{"formula": "hexagonal Co7Fe", "sg": "No. 187", "xc": "EAM (force field)", "elastic tensor component C44 [GPa]": 59.21, "VRH Poisson's ratio": 0.350, "longitudinal sound velocity v_l (polycrystalline) [km s⁻¹]": 5.458, "transverse sound velocity v_t of the polycrystalline aggregate [km s⁻¹]": 2.622, "θ_D^el [K]": 392.7}
{"formula": "rhombohedral ordered In0.5Ga0.5O", "sg": "No. 166", "case": "(10-10) surface plane, 5.2 Å thick film", "xc": "MACE-MPA-0+D3(BJ) (machine-learned potential)", "surface formation energy [J/m2]": 1.1}